Computed values

hexagonal Lu3 Sc1 Zr2 in P-62m, #189 / DFT-r2SCAN / lowest optical phonon at the zone centre (negative if imaginary) 77.81 cm⁻¹